DFT results

Mo3S4Se2 (Cm), under biaxial strain of +1.5% in the (001) plane | rev-vdW-DF2 (remark: doubtful) | conduction-band effective mass: 0.68 m0
FePd7 (I4/mmm) | PET-OMat-S (machine-learned potential) | E_f: -0.08 eV atom⁻¹
MgAg2ZrSe4 (magnesium silver zirconium selenide) (I-4), using the MgAg2TiSe4 cell parameters | DFT-HSE06 | incompressibility: 59 GPa
Ni5LiP (nickel lithium phosphide) (P4/mmm) | r2SCAN+rVV10 | cell volume per atom: 11.0 A^3/atom
wolframite-type GaTaO4, under biaxial strain of +2% in the (001) plane | SG4 (remark: doubtful) | orientationally averaged effective hole mass (harmonic average): 1.599 m0
BaSiCl6 (Fm-3m) | MGGAC | conduction-band effective mass: 0.60 m0
Pb3Sn2HgSe6 (lead tin mercury selenide) (C2/m) | DFT-HSE06 (remark: without LO-TO splitting) | highest-frequency Γ mode without LO–TO splitting: 166 cm-1
Cd4Te3Se (P-43m) | PET-MAD-S 1.6 (machine-learned potential) | cell volume per atom: 33.6 A^3/atom
LaIrBiO6 (lanthanum iridium bismuth oxide) (P-31c) | BLYP | magnetic moment per atom: 0.11 μB per atom
AmO2 (Fm-3m), +1.5% biaxial strain in the (001) plane | DFT-r2SCAN (remark: doubtful) | DOS near EF (about ±0.2 eV): 0.726 states/eV per atom | average band velocity magnitude at EF: 2.397 10⁵ m/s | spin polarization around the Fermi energy: 100 %
BaH4O2Br2 (C2/m) | MACE-MPA-0 (machine-learned potential) (remark: doubtful: it relaxed to a cell whose proportions differ from the given one's by over 8%) | cell volume per atom: 23.8 A^3/atom
Ba5SrTi4O14 (barium strontium titanium oxide) (Amm2) | PBEsol+U | conduction-band effective mass: 0.67 m0
Zn2Hg2SSe2Te (Amm2) | DFT-HSE06 | lowest photon energy hν with α ≥ 10 μm⁻¹: 2.614 eV | reflectance at 589 nm: 23.34 % | real refractive index (589 nm): 2.849 | imaginary part of the refractive index at 589 nm: 0.223 | real refractive index (193 nm): 2.215 | imaginary part of the refractive index at 193 nm: 1.967
BaSrCaFeO6 (P42/mmc) | DFT-PBEsol | DOS near EF (about ±0.4 eV): 0.490 states/eV per atom | spin polarization around the Fermi energy: -43.48 % | maximum site-projected spin moment: 2.209 μ_B
CsRb3Rh2Sb4 (Amm2) | DFT-r2SCAN | cell volume per atom: 36.0 A^3/atom
C10H4Cl5NO2S (P-1), -3% axial strain in the [001] direction | PBEsol+D3(BJ) | conduction-band effective mass: 3.88 m0
VIrCoSn (F-43m), on the lattice of MnIrCoSn | SOGGA | magnetic moment per atom: 0.74 μB per atom
BaCuSO (Pmmm), -0.75% uniaxial strain along [001] | DFT-r2SCAN | longest S bond length in the first coordination shell: 2.187 angstrom
C12H12N2Te2 (P-1), +1.2% uniaxial strain along [001] | HSE06+D3(BJ) | theoretical E_gap: 2.14 eV
BaBiO3 (barium bismuth oxide) (Fm-3m) | rSCAN (remark: doubtful: it includes the strain energy of another functional's geometry) | E_f: -2.01 eV atom⁻¹
Xe (Fm-3m) | rVV10 | median optical transition energy E_med: 9.495 eV
intermetallic Mo5Fe (C2/m) | MACE-MPA-0 (machine-learned potential) | cell volume per atom: 15.1 A^3/atom
Sr2RuPt3Si4 (P-4m2) | DFT-HSE06 | DOS near EF (about ±0.2 eV): 0.303 states/eV per atom | modulus of rigidity (Hill average): 63.64 GPa | isotropic Young's modulus in the Voigt–Reuss–Hill (VRH) scheme: 163.3 GPa | elastic stiffness coefficient c11: 218.4 GPa | elastic stiffness coefficient c12: 98.13 GPa | elastic stiffness coefficient c13: 86.89 GPa
intermetallic Mn3PtNi2 (Pmma) | TM | DOS near EF (about ±0.4 eV): 0.543 states/eV per atom | spin polarization around the Fermi energy: -23.76 % | maximum site-projected spin moment: 3.682 μ_B